- CdHgSSe (space group P3m1), (11-20) surface, 8.5 Å film: PBEsol calculated energy band gap 1.22 eV